GGA-PBEsol predicts that diffusion of interstitial chromium in α-quartz germanium dioxide [P3<sub>1</sub>21, #152] (path: the lowest for long-range travel along one line, charge +3) (remark: not checked against measurements) has a migration barrier of 0.62 eV. RPBE//rev-vdW-DF2 predicts that HCOOH* dissociation to COOH* and H* on the PhEt-covered Ru(10-15) surface (1.8 PhEt/nm²) (1.69 nm² cell, PhEt: ethylbenzene) (remark: not checked against measurements; an adsorbed state may be short-lived) has a reaction energy (each species adsorbed separately) of -0.88 eV. HSE06-D3(BJ)//r2SCAN+rVV10 predicts that the etch step (*N)2(*NH)SiH + HF(g) → (*N)(*NH)SiHF + *NH (HF breaking the Si-N back bond (to *N)) on β-Si<sub>3</sub>N<sub>4</sub>(0001) surface with 6.0 Si-H and 6.0 NH groups per nm² (1.50 nm² cell) (remark: not checked against measurements) has an adsorption energy before reaction (negative if bound) of -0.46 eV, a reaction energy (from the separated reactants to the product) of 0.05 eV and a reaction energy (from the separated reactants to the product, at the best site found) of -0.34 eV. HSE predicts that H<sub>i</sub>–C<sub>N</sub> in c-boron nitride (charge -1, spin 1/2, about Cs symmetry, nucleus: B with 1 C at 1.56 Å and 3 N at 1.58 to 1.59 Å, 2.16 Å from the atom with the most spin) (remark: this charge is never the stable one; in a test radical the isotropic part was over 25% off the all-electron value) has a principal ¹¹B hyperfine value (smallest in size) of 24.1 MHz, a principal ¹¹B hyperfine value (middle in size) of 25.3 MHz, a principal ¹¹B hyperfine value (largest in size) of 30.3 MHz and a core-polarization part of the isotropic ¹¹B hyperfine coupling of -0.63 MHz. transition-state theory on RPBE//r2SCAN+rVV10 gives the etch step (*NH)SiF2(CH3) + HF(g) + NH3(g) → *NH2 + NH3(g) + SiF3(CH3)(g) (HF breaking the last Si-N back bond, with NH3 as the proton's relay) on hydroxylated α-cristobalite SiO<sub>2</sub>(101) (4.9 OH/nm², single silanols) (1.63 nm² cell) (remark: r2SCAN+rVV10 missed its lab check on barriers; a lower path may exist; a proton is already shared or passed in the adsorbed state) a log10 of the rate constant of crossing the barrier in s⁻¹ (from the adsorbed state, 25 °C) of 6.0, a log10 of the rate constant of crossing the barrier in s⁻¹ (from the adsorbed state, 250 °C) of 9.2 and a log10 of the rate constant of crossing the barrier in s⁻¹ (from the adsorbed state, 600 °C) of 11.0. RPBE ΔSCF on r2SCAN+rVV10 geometries predicts that a surface Mo atom (bonded to 2 O and 10 Mo, and to O of the adsorbate; 1.1 Å below the adsorbate-free surface's top heavy atom) beside reacted BuPO3H2 (split into C4H10O3P (on Mo) and H (on O)) on (110) surface of molybdenum with a 2×1 superstructure of oxygen in threefold hollows at half-monolayer coverage (coverage 0.55 per nm²) (remark: its lab check passed, but had no case like this; other products may be lower) has a core-level Mo 3d5/2 binding energy (from the Fermi level, calibrated to one measured line) of 228.33 eV and a core-level Mo 3d5/2 binding-energy shift (relative to the substrate's own line) of 0.43 eV. DD-PBE0 on HSE06 geometries predicts that Ni on Sn's site in rutile SnO2 [P42/mnm] (charge +1, spin 1/2, about C2v symmetry, nucleus: Sn with 6 O at 2.05 to 2.09 Å, 3.63 Å from the atom with the most spin, mean of 2 alike) (remark: the isotropic part lacks core polarization) has an isotropic ¹¹⁹Sn hyperfine coupling a of 22.0 MHz and an axial ¹¹⁹Sn hyperfine coupling b (A∥ = a + 2b) of -0.38 MHz. HSE06 (relaxed in HSE06) + transition-state theory with r2SCAN prefactors gives V_O in a-In-Ga-Zn-O (In:Ga:Zn = 2:1:1) (171-atom sample no. 7) (remark: a learned potential made the glass; not checked against measurements; corrected for the glass's own relaxation) a log10 of the defect's diffusivity in cm²/s (charge +2, at 400 °C) of -10.5. transition-state theory on RPBE with r2SCAN+rVV10's prefactor predicts that an In monomer on Cu(110) (remark: the same calculation in r2SCAN+rVV10 missed its lab check on barriers; only a scale, as the barrier is under 3 kT) has a rate per path of hopping in the easiest direction (400 °C) of 1e+11 s⁻¹. HSE06 on r2SCAN+rVV10 geometries predicts that antipolar o-ZrO<sub>2</sub> (Pbca) with Ce substituted at 12.5% of the cation sites (clamped to the polar phase's (001) plane at 0% biaxial strain, in its own lowest orientation, one quasi-random Zr28Ce4O64 cell) (remark: not checked against measurements) has a highest filled level relative to the polar Pca21 film's (aligned at the anions) of -0.12 eV and a lowest empty level relative to the polar Pca21 film's (aligned at the anions) of 0.00 eV. r2SCAN on HSE06 geometries gives C on O's site next to Ge on Zr's site in monoclinic ZrO2 [P21/c] (charge -1, spin 1/2, on the O site with 4 Zr at a mean 2.21 Å, about C1 symmetry, nucleus: Ge with 3 O at 1.81 to 1.87 Å and 1 C at 1.91 Å, part of the defect, 1.91 Å from the atom with the most spin) (remark: this charge is never the stable one; the isotropic part lacks core polarization) an isotropic ⁷³Ge hyperfine coupling a of 26.3 MHz and an axial ⁷³Ge hyperfine coupling b (A∥ = a + 2b) of -0.72 MHz. r2SCAN with a full core hole predicts that an O atom (of a hydroxyl; neighbours Ga at 1.87 Å (which has 5 O), Zn at 2.05 Å (4 O); H at 1.022 Å; 1.02 Å from the defect) at interstitial H (charge +1; as a hydroxyl; nearest metals Ga at 2.4 Å, Ga at 2.5 Å, Zn at 2.6 Å, Zn at 2.7 Å and Ga at 2.9 Å) in amorphous phase of In-Ga-Zn-O with 1:3:6 cation stoichiometry (remark: such values missed their lab check; a learned potential made the glass) has a shift of the onset of the O K-edge absorption (relative to the same atom without the defect) of 1.26 eV and a shift of the centroid of the O K-edge absorption (relative to the same atom without the defect) of 0.83 eV. r2SCAN+rVV10 gives N/Rh(100) with 0.9 N atoms nm⁻² adsorbed on the originally clean surface (1.15 nm² cell) (remark: its electronic state is in doubt; this method missed its lab check on level shifts) a work function of 5.25 eV and a change in work function from the unmodified surface of 0.05 eV. HSE06 (relaxed in HSE06) predicts that substitutional F on the O site in amorphous Ga-Zn-O (Ga:Zn = 5:1) (at an O site originally bonded to Ga at 1.79 Å, Ga at 1.88 Å, Ga at 1.91 Å) (remark: a learned potential made the glass; not checked against measurements; one site in one model; one of its charges may have a lower form; it settled at another place or with other bonds) has a transition level below conduction band (+1/-1) of 0.45 eV. HSE gives S<sub>O</sub>–Nb<sub>Hf</sub> in monoclinic hafnium oxide [P2<sub>1</sub>/c, #14] (charge -1, spin 1, on the O site with 3 Hf at a mean 2.08 Å, about C1 symmetry, nucleus: Nb with 6 O at 2.16 to 2.25 Å and 1 S at 2.34 Å, part of the defect and with the most spin) a net spin on the atom (in its Voronoi cell) of 1.444 electrons, a net s spin on the atom (in its PAW sphere) of 0.010 electrons, a net p spin on the atom (in its PAW sphere) of 0.014 electrons and a net d spin on the atom (in its PAW sphere) of 1.367 electrons. PBEsol on r2SCAN geometries predicts that the Mo<sub>Al</sub> defect in Ta<sub>2</sub>AlC [P6<sub>3</sub>/mmc, #194] (remark: not checked against measurements) has a solution energy (against bulk Mo and bulk Al) of 1.28 eV. r²SCAN gives polar o-Hf<sub>0.25</sub>Zr<sub>0.75</sub>O<sub>2</sub> with 3.12% of the cations replaced by Mg and 1.56% of the O sites left vacant as compensation (stress-free, one quasi-random Zr24Hf7MgO63 cell, lowest unconstrained path found for polarization reversal in 32 formula units) (remark: not checked against measurements; its saddle is one of uniform reversal) a switching barrier of 35.5 meV per formula unit. transition-state theory on PBEsol with r2SCAN+rVV10's prefactor predicts that a single Sn adatom on Si(111), with one H on each top Si atom (remark: the same calculation in r2SCAN+rVV10 missed its lab check on barriers; it has partly or wholly broken a bond of the surface) has a rate per path of hopping in the easiest direction (25 °C) of 11 s⁻¹, a rate per path of hopping in the easiest direction (100 °C) of 2400 s⁻¹, a rate per path of hopping in the easiest direction (250 °C) of 1.2e+06 s⁻¹ and a rate per path of hopping in the easiest direction (400 °C) of 3.6e+07 s⁻¹. RPBE//rev-vdW-DF2 gives the elementary step SiCl<sub>2</sub>OC(CH<sub>3</sub>)(CHC(CH<sub>3</sub>)(O))(ads) → SiClOC(CH<sub>3</sub>)(CHC(CH<sub>3</sub>)(O))(ads) + Cl(ads) on ScSi(010) with Sc/Si termination, indexed with axes c < a < b (remark: not checked against measurements) a reaction energy (each species adsorbed separately) of -1.14 eV. LAK on r2SCAN geometries predicts that an O atom (bonded to 3 Ga and 1 Zn; 2.44 Å from the defect) at an O vacancy holding one H (charge -1; as H on metal; the missing O was bonded to 3 Ga; nearest metals Ga at 1.7 Å, Ga at 1.8 Å, Ga at 2.2 Å, Zn at 2.9 Å and Ga at 3.1 Å) in Ga-Zn-O in the amorphous phase (Ga:Zn at. ratio 2:1) (remark: such values missed their lab check; a learned potential made the glass; metals trap two of the electrons) has a quadrupole coupling C_Q of ¹⁷O of -2.56 MHz. LAK on r2SCAN geometries gives a Zn atom (bonded to 4 O; 2.25 Å from the defect) at an O vacancy (charge +2; the missing O was bonded to 2 In and 2 Zn; nearest metals Zn at 2.0 Å, In at 2.2 Å, Zn at 2.3 Å, In at 2.4 Å and In at 3.6 Å) in In-Zn-O in the amorphous phase (In:Zn at. ratio 2:1) (remark: such values missed their lab check; a learned potential made the glass; includes a lasting rearrangement of the glass) a quadrupole coupling C_Q of ⁶⁷Zn of -19.7 MHz. HSE06 on r2SCAN geometries gives a single extra Co atom in B- and P-containing silicate glass (BPSG) with 3 B and 2 P per 14 Si (charge 0, mean over cells' lowest sites) (remark: not checked against measurements; the glass is a bond-switching model) a solution energy (against a free Co atom) of -2.01 eV. rev-vdW-DF2 predicts that breakdown of CCH<sub>2</sub>CHCCCHCHC already adsorbed on iridium (100) into CCH<sub>2</sub>CHCC* and CHCHC* has a C-C distance in the transition state (breaking bond) of 2.23 Å, a magnitude of the transition state's imaginary frequency (rigid slab) of 211 cm-1, a net Bader charge on the adsorbate in the transition state of -0.97 e and a zero-point correction to the forward barrier of -0.09 eV. PBEsol on r2SCAN geometries gives vacancy-assisted iron migration in niobium diboride [P6/mmm, #191] (on Nb's site, paired with a vacancy of Nb) (remark: not checked against measurements) a solute-vacancy binding energy (positive if they attract) of -0.01 eV.